Computed values

Ti12AgZn3 (P4/mmm), neutral Ti vacancy (site 4 of 5), 32-atom cell, from the pure elements
functional: PBEsol
E_form: 2.1 eV

In3S4 (Fd-3m, #227), Ni_{In} (4-fold site), doped with 8.33% nickel
functional: r²SCAN
density of electronic states g(E) within roughly 0.4 eV on either side of the Fermi level: 0.193 states/eV per atom

CaAl2Te4 (I422)
functional: HSE06
calculated energy gap: 2.1 eV

ordered In4.5Ga0.5Sn (P4/mmm, #123), Ga_{In}^0 (site 3 of 4), 24-atom simulation cell, with respect to the elemental phases
functional: SCAN+rVV10
remark: doubtful: it includes the strain energy of another functional's geometry
E_form: 0.2 eV